HSE06 gives the Li_Zn–Va_Zn center in ZnO (charge -2, spin 1/2, about C1 symmetry, nucleus: Zn with 4 O at 1.95 to 1.97 Å, 1.97 Å from the atom with the most spin) (remark: the isotropic part lacks core polarization) an isotropic part of the zinc-67 hyperfine coupling of -20.8 MHz and a ⁶⁷Zn dipolar hyperfine coupling T (A∥ = a_iso + 2T) of -1.72 MHz.

r2SCAN on HSE06 geometries gives N on O's site next to Zn on Ga's site in InGaZnO4 in P2/m (Ga and Zn ordered in rows, charge +1, spin 1/2, on the O site with 2 Ga and 2 Zn at a mean 1.99 Å, about Cs symmetry, nucleus: Zn with 4 O at 1.91 to 2.01 Å, part of the defect, 3.16 Å from the atom with the most spin) (remark: this charge is never the stable one; the isotropic part lacks core polarization) an isotropic part of the zinc-67 hyperfine coupling of -0.33 MHz and a ⁶⁷Zn dipolar hyperfine coupling T (A∥ = a_iso + 2T) of 0.09 MHz.